Calculated properties

Calculations on Ag3PdAl3 (I4mm) with DFT (r2SCAN) (remark: doubtful: the cell and its end members may not have kept one structure) yield a mixing enthalpy with respect to Immm Ag4Al3 and Immm Pd4Al3 of -33.82 meV atom⁻¹.